Simulation summary

Calculations on a Pd dopant on a Ge site in zinc-blende Ge0.5Si0.5 (μi = μi(pure element) for every species) with r2SCAN with HSE06 band edges (remark: not checked against measurements) yield a ΔHf (EF = E_VBM + Eg/2) of 0.99 eV and a stable charge state q at midgap EF of 0.00 e.
With r2SCAN+rVV10 with HSE06 band edges, we obtain for Se on Te's site in 2H-MoTe2 (P63/mmc) (with the pure elements as reservoirs) (remark: not checked against measurements) a ΔHf (EF = E_VBM + Eg/2) of -0.59 eV and a stable charge state q at midgap EF of 0.00 e.
With r2SCAN with HSE06 band edges, we obtain for a Fe dopant on an In site in ordered In0.125Al0.875N (Cm, no. 8) (chemically ordered alloy, elemental reservoirs (Δμi = 0 for all species)) (remark: not checked against measurements) a ΔHf (EF = E_VBM + Eg/2) of -0.21 eV and a stable charge state q at midgap EF of 0.00 e.
Calculations on Ni on Si's site in 4H-SiC (P63mc) (on the 2b site with 4 C neighbours at a mean 1.89 Å, with the pure elements as reservoirs) with HSE06 hybrid DFT (remark: a hybrid suits this metal reservoir poorly; not checked against measurements) yield a ΔHf (EF = E_VBM + Eg/2) of 3.90 eV, a stable charge state q at midgap EF of -1 e, a formation energy at the VBM for charge state +1 of 4.21 eV, a formation energy at the VBM for charge state 0 of 4.62 eV, a formation energy at the VBM for charge state -1 of 5.47 eV and a formation energy at the VBM for charge state -2 of 7.75 eV.
With HSE06 hybrid DFT, we obtain for a Ni dopant on an Al site in ordered Ga0.125Al0.875N (Cm, no. 8) (ordered-alloy cell, site 2a, N coordination number 4, mean distance to these N atoms 1.90 Å, with elemental reference states as the atomic chemical potentials) (remark: a hybrid suits this metal reservoir poorly; not checked against measurements) a ΔHf (EF = E_VBM + Eg/2) of 4.05 eV, a stable charge state q at midgap EF of -1 e, a formation energy at the VBM for charge state +1 of 4.45 eV, a formation energy at the VBM for charge state 0 of 4.57 eV, a formation energy at the VBM for charge state -1 of 6.67 eV and a formation energy at the VBM for charge state -2 of 11.36 eV.
With r2SCAN with HSE06 band edges, we obtain for a Ta dopant on a Zr site in ferroelectric orthorhombic ZrO2 (μi = μi(pure element) for every species) (remark: not checked against measurements) a ΔHf (EF = E_VBM + Eg/2) of 1.41 eV and a stable charge state q at midgap EF of 1 e.
Calculations on O in an interstitial position in α-Si3N4 (P31c, no. 159) (μi = μi(pure element) for every species) with HSE06 hybrid DFT (remark: a lower state may be missing; not checked against measurements) yield a ΔHf (EF = E_VBM + Eg/2) of 0.77 eV, a stable charge state q at midgap EF of -2 e, a formation energy at the VBM for charge state +1 of 0.86 eV, a formation energy at the VBM for charge state 0 of 1.76 eV and a formation energy at the VBM for charge state -2 of 6.90 eV.
With r2SCAN with HSE06 band edges, we obtain for a W dopant on an Al site in alpha-Al2O3 (R-3c, no. 167) (μi = μi(pure element) for every species) (remark: not checked against measurements) a ΔHf (EF = E_VBM + Eg/2) of 6.55 eV and a stable charge state q at midgap EF of 1 e.